Simulation summary

Task: estimate the MACE-MPA-0 (machine-learned potential) result for the (010) surface of orthorhombic ZnSiN2 (Pna21) (15.6 Å film).
Answer: surface energy σ 2.05 J/m^2

Task: estimate the PBE result for the (111) surface of fluorite CdF2 (Fm-3m) (12.7 Å film).
Answer: surface energy σ 0.32 J/m^2

Task: estimate the r2SCAN result for the (11-20) surface plane of Al4C2Si (R-3m, #166) (7.1 Å film) (remark: doubtful: it includes the strain energy of another functional's geometry).
Answer: surface energy σ 1.21 J/m^2

Q: What does PBEsol give for the (110) surface plane of N5Sc4Y (I4/m, #87) (20.4 Å film)?
A: The surface energy σ is 1.97 J/m^2.

Q: What does PBE give for the (10-10) surface plane of InN3Ti2 (P-3m1, #164) (10.6 Å film) (remark: doubtful: it includes the strain energy of another functional's geometry)?
A: The surface energy σ is 1.12 J/m^2.

Q: What does PBEsol give for the (100) surface plane of FeNi3 (I4/mmm, #139) (3.5 Å film)?
A: The surface energy σ is 2.70 J/m^2.

Task: estimate the PET-OMAD-S (machine-learned potential) result for the (100) surface plane of GeSnW (C2/m, #12) (17.3 Å film).
Answer: surface energy σ 1.13 J/m^2

Q: What does PBE give for the (11-20) surface of TiTaNbC3 (P3m1) (4.6 Å film) (remark: doubtful: it includes the strain energy of another functional's geometry)?
A: The surface energy σ is 3.56 J/m^2.